First-principles data

formula	space group	system	method	isotropic HFCC for ¹³C [MHz]	dipolar ¹³C hyperfine coupling constant T (A∥ = a_iso + 2T) [MHz]	net unpaired spin inside the atomic Voronoi polyhedron [electrons]	net s-electron spin within the atom's projector augmented-wave sphere [electrons]	integrated p spin density inside the atomic PAW sphere [electrons]
C	Fd-3m	Be on C's site next to Ge on C's site, charge -1, spin 1/2, about C3v symmetry, nucleus: C with 3 C at 1.51 to 1.52 Å and 1 Ge at 1.80 Å, 1.8 Å from the atom with the most spin, mean of 3 alike	HSE06	10.5	2.91	0.024	0.002	0.011
4H-silicon carbide	#186	B-Ga pair (BSi–GaSi), 4H polytype, charge -1, spin 1/2, on the hexagonal site of Si and the hexagonal site of Si, about C1 symmetry, nucleus: C with 3 Si at 1.85 to 1.87 Å and 1 Ga at 1.98 Å, 3.29 Å from the atom with the most spin	HSE06	6.44	7.06	0.063	0.002	0.038